Rh–Cl bond scission of RhCl* to Rh* + Cl* over Rh(211) | RPBE//rev-vdW-DF2 (remark: this method puts whole depositions too far uphill) | reaction energy (each species adsorbed separately) -0.10 eV
a-In–Ga–Zn–O with cation ratio In:Ga:Zn = 4:2:3, O atom (neighbours Ga at 1.93 Å (which has 4 O), Zn at 1.94 Å (3 O), Zn at 2.00 Å (4 O), Zn at 2.16 Å (4 O); 2.61 Å from the defect) at an O vacancy (charge +2; the missing O was bonded to 2 In and 2 Zn; nearest metals Zn at 2.3 Å, In at 2.5 Å, Zn at 2.6 Å, In at 3.1 Å and In at 3.3 Å) | LAK ΔSCF on r2SCAN geometries (remark: not checked against measurements; a learned potential made the glass; without the cell's charged background, about 0.2 eV higher per unit of positive charge) | core-level O 1s binding-energy shift (relative to its element's mean in the defect-free film) 0.61 eV